Computed values

- Cu3Ni4 [R3, #146]: PBEsol volume 10.7 Å³/atom